DFT results

CrB deposited on β-Ga2O3(001) by r²SCAN → interface energy 2.65 J/m²
MoSi2 on Cd2SeTe(110) by r²SCAN → interface energy 1.77 J/m²